Simulation summary

## α-quartz SiO2 (P3221), Ga on Si's site next to interstitial Cu, charge -1, spin 1/2, about C1 symmetry, nucleus: O with 2 Si at 1.60 to 1.64 Å, 3.24 Å from the atom with the most spin
r²SCAN on HSE06 geometries results
remark: this charge is never the stable one
¹⁷O quadrupolar coupling constant CQ: -4.97 MHz
Voronoi atomic spin population ρ: 0.036 electrons

## α-Al2O3 (R-3c), Ca_Al-La_Al, charge 0, spin 1/2, about C1 symmetry, nucleus: O with 4 Al at 1.84 to 1.98 Å, 2.74 Å from the atom with the most spin
r²SCAN on HSE06 geometries results
¹⁷O quadrupolar coupling constant CQ: 2.13 MHz
Voronoi atomic spin population ρ: 0.023 electrons

## baddeleyite-type HfO2, Ca_Hf-N_O, charge -2, spin 1/2, on the O site with 4 Hf at a mean 2.20 Å, about C1 symmetry, nucleus: O with 4 Hf at 2.11 to 2.30 Å, 2.6 Å from the atom with the most spin
r²SCAN on HSE06 geometries results
remark: the sign means little, as η is near 1
¹⁷O quadrupolar coupling constant CQ: -0.79 MHz

## cubic Y2O3, N_O-H_i, charge +1, spin 1/2, about C1 symmetry, nucleus: O with 4 Y at 2.19 to 2.31 Å, 4.55 Å from the atom with the most spin
r²SCAN on HSE06 geometries results
remark: this charge is never the stable one
¹⁷O quadrupolar coupling constant CQ: -0.84 MHz
Voronoi atomic spin population ρ: 0.036 electrons

## monoclinic ZrO2, C_O-Hf_Zr, charge -1, spin 1/2, on the O site with 4 Zr at a mean 2.21 Å, about C1 symmetry, nucleus: O with 4 Zr at 2.13 to 2.32 Å, 2.7 Å from the atom with the most spin
r²SCAN on HSE06 geometries results
remark: this charge is never the stable one
¹⁷O quadrupolar coupling constant CQ: -0.84 MHz
Voronoi atomic spin population ρ: 0.037 electrons

## HfZrO4 (Pc), Mn on Hf's site, polar orthorhombic phase, Hf and Zr in alternate (001) planes, charge -2, spin 5/2, about C1 symmetry, nucleus: O with 1 Hf at 2.08 Å, 2 Zr at 2.11 to 2.20 Å and 1 Mn at 2.34 Å, 2.34 Å from the atom with the most spin
r²SCAN on HSE06 geometries results
¹⁷O quadrupolar coupling constant CQ: 1.23 MHz
Voronoi atomic spin population ρ: 0.037 electrons

## beta-Ga2O3 (C2/m), Li_Ga-N_O, charge +2, spin 1/2, on the Ga site with 4 O at a mean 1.84 Å and the O site with 3 Ga at a mean 1.87 Å, about C1 symmetry, nucleus: O with 1 N at 1.33 Å and 2 Ga at 2.17 to 2.22 Å, 1.33 Å from the atom with the most spin
r²SCAN on HSE06 geometries results
¹⁷O quadrupolar coupling constant CQ: -12.8 MHz
Voronoi atomic spin population ρ: 0.177 electrons

## MgO (Fm-3m), N_O-N_O, charge +3, spin 1/2, about C2v symmetry, nucleus: O with 6 Mg at 2.08 to 2.20 Å, 3.03 Å from the atom with the most spin, mean of 4 alike
r²SCAN on HSE06 geometries results
¹⁷O quadrupolar coupling constant CQ: 0.68 MHz
Voronoi atomic spin population ρ: 0.007 electrons

## rutile TiO2 (P42/mnm), Ir on Ti's site, charge +1, spin 1, about D2h symmetry, nucleus: O with 3 Ti at 1.88 to 1.99 Å, 5.39 Å from the atom with the most spin, mean of 4 alike
r²SCAN on HSE06 geometries results
remark: the sign means little, as η is near 1
¹⁷O quadrupolar coupling constant CQ: 1.41 MHz

## α-quartz GeO2 (P3121), Y on Ge's site next to a vacancy of O, charge 0, spin 1/2, about C1 symmetry, nucleus: O with 2 Ge at 1.76 to 1.78 Å, 2.57 Å from the atom with the most spin
r²SCAN on HSE06 geometries results
remark: this charge is never the stable one
¹⁷O quadrupolar coupling constant CQ: -6.60 MHz
Voronoi atomic spin population ρ: 0.086 electrons

## HfSiO4 (I41/amd), Al on Si's site next to N on O's site, charge +1, spin 1/2, about C1 symmetry, nucleus: O with 1 Si at 1.63 Å and 2 Hf at 2.16 to 2.29 Å, 2.65 Å from the atom with the most spin
r²SCAN on HSE06 geometries results
remark: this charge is never the stable one
¹⁷O quadrupolar coupling constant CQ: 2.98 MHz
Voronoi atomic spin population ρ: 0.016 electrons

## hexagonal La2O3, F_O-Sr_La, charge +1, spin 1/2, on the O site with 6 La at a mean 2.73 Å, about C1 symmetry, nucleus: O with 4 La at 2.36 to 2.52 Å, 2.98 Å from the atom with the most spin
r²SCAN on HSE06 geometries results
remark: a lower, rearranged state exists
¹⁷O quadrupolar coupling constant CQ: -1.91 MHz
Voronoi atomic spin population ρ: 0.079 electrons